We ran r²SCAN on CoIr4Sc5 [P4/mmm] and found that its ε2^inter(3 eV) is 9.2 and its ε2^inter(5 eV) is 18.
We ran r²SCAN on KBe4(BO3)3 [P2/c] and found that its average net Bader charge per K atom is 0.87 e, its average net Bader charge per Be atom is 1.76 e, its average net Bader charge per B atom is 2.42 e and its average net Bader charge per O atom is -1.69 e.
We ran r2SCAN shifted to the HSE06 gap on F6KN [R-3m] and found that its no(589 nm) is 1.56 and its nc(589 nm) is 1.57.
When BiIn4NaS8 [R3m] is calculated with r2SCAN+rVV10, the principal EFG component Vzz at the Na site is -0.42 ×10²¹ V/m², the Na-site field-gradient asymmetry parameter is 0.00, the magnitude of e²qQ/h at the Na site is 1.06 MHz, the highest zero-field quadrupole resonance frequency of the Na nuclei is 0.528 MHz, the principal EFG component Vzz at the Bi site is -9.91 ×10²¹ V/m² and the Bi-site field-gradient asymmetry parameter is 0.00.